Simulation summary

the isolated neutral Ta–Ir diatomic system (lowest electronic state found, head-on collision, by centre-of-mass energy) was studied in scalar-relativistic ωB97M-V (remark: not checked against measurements), where its r_min(E = 300 eV) equals 0.985 Å, its r_min(E = 1000 eV) equals 0.762 Å and its r_min(E = 3000 eV) equals 0.580 Å.
the isolated neutral F–Ar diatomic system (lowest electronic state found, head-on collision, by centre-of-mass energy) was studied in scalar-relativistic ωB97M-V (remark: not checked against measurements), where its r_min(E = 1 eV) equals 1.813 Å, its r_min(E = 3 eV) equals 1.574 Å, its r_min(E = 10 eV) equals 1.270 Å, its r_min(E = 30 eV) equals 1.002 Å, its r_min(E = 100 eV) equals 0.765 Å and its r_min(E = 300 eV) equals 0.572 Å.
the isolated neutral Na–Bi diatomic system (lowest electronic state found, head-on collision, by centre-of-mass energy) was studied in scalar-relativistic ωB97M-V (remark: not checked against measurements), where its r_min(E = 300 eV) equals 0.798 Å, its r_min(E = 1000 eV) equals 0.556 Å and its r_min(E = 3000 eV) equals 0.3829 Å.
Within scalar-relativistic ωB97M-V, the isolated neutral As–Xe diatomic system (lowest electronic state found, head-on collision, by centre-of-mass energy) (remark: not checked against measurements) is found to have a r_min(E = 1 eV) of 2.750 Å, a r_min(E = 3 eV) of 2.191 Å, a r_min(E = 10 eV) of 1.829 Å, a r_min(E = 30 eV) of 1.528 Å, a r_min(E = 100 eV) of 1.197 Å and a r_min(E = 300 eV) of 0.923 Å.
the Ru + Ru system (two neutral atoms in free space) (lowest electronic state found, head-on collision, by centre-of-mass energy) was studied in scalar-relativistic ωB97M-V (remark: not checked against measurements), where its r_min(E = 1 eV) equals 1.674 Å, its r_min(E = 3 eV) equals 1.613 Å, its r_min(E = 10 eV) equals 1.490 Å, its r_min(E = 30 eV) equals 1.330 Å, its r_min(E = 100 eV) equals 1.116 Å and its r_min(E = 300 eV) equals 0.907 Å.
Within scalar-relativistic Hartree-Fock, the isolated neutral Cr–Se diatomic system (lowest electronic state found, head-on collision, by centre-of-mass energy) (remark: not checked against measurements) is found to have a r_min(E = 1 eV) of 1.929 Å, a r_min(E = 3 eV) of 1.804 Å, a r_min(E = 10 eV) of 1.577 Å, a r_min(E = 30 eV) of 1.312 Å, a r_min(E = 100 eV) of 1.032 Å and a r_min(E = 300 eV) of 0.792 Å.
Within scalar-relativistic PBE0, the isolated neutral Te–Tl diatomic system (lowest electronic state found, head-on collision, by centre-of-mass energy) (remark: not checked against measurements; lacks spin-orbit coupling, which matters here) is found to have a r_min(E = 1 eV) of 2.084 Å, a r_min(E = 3 eV) of 1.990 Å, a r_min(E = 10 eV) of 1.804 Å, a r_min(E = 30 eV) of 1.572 Å and a r_min(E = 100 eV) of 1.292 Å.
an isolated pair of neutral K and Cd atoms (lowest electronic state found, head-on collision, by centre-of-mass energy) was studied in scalar-relativistic CCSD(T) (remark: not checked against measurements), where its r_min(E = 1000 eV) equals 0.592 Å and its r_min(E = 3000 eV) equals 0.4008 Å.
Within scalar-relativistic Hartree-Fock, the isolated neutral Pd–Sn diatomic system (lowest electronic state found, head-on collision, by centre-of-mass energy) (remark: not checked against measurements) is found to have a r_min(E = 1 eV) of 2.080 Å, a r_min(E = 3 eV) of 1.951 Å, a r_min(E = 10 eV) of 1.731 Å, a r_min(E = 30 eV) of 1.498 Å, a r_min(E = 100 eV) of 1.228 Å and a r_min(E = 300 eV) of 0.969 Å.
Within scalar-relativistic PBE0, the isolated neutral Cu–Ga diatomic system (lowest electronic state found, head-on collision, by centre-of-mass energy) (remark: not checked against measurements) is found to have a r_min(E = 1 eV) of 1.740 Å, a r_min(E = 3 eV) of 1.639 Å, a r_min(E = 10 eV) of 1.454 Å, a r_min(E = 30 eV) of 1.237 Å, a r_min(E = 100 eV) of 0.996 Å and a r_min(E = 300 eV) of 0.778 Å.
the isolated neutral B–Kr diatomic system (lowest electronic state found, head-on collision, by centre-of-mass energy) was studied in scalar-relativistic ωB97M-V (remark: not checked against measurements), where its r_min(E = 1000 eV) equals 0.3647 Å and its r_min(E = 3000 eV) equals 0.2177 Å.
the isolated neutral Pd–Au diatomic system (lowest electronic state found, head-on collision, by centre-of-mass energy) was studied in scalar-relativistic Hartree-Fock (remark: not checked against measurements), where its r_min(E = 1 eV) equals 2.133 Å, its r_min(E = 3 eV) equals 1.996 Å, its r_min(E = 10 eV) equals 1.774 Å, its r_min(E = 30 eV) equals 1.529 Å, its r_min(E = 100 eV) equals 1.238 Å and its r_min(E = 300 eV) equals 0.986 Å.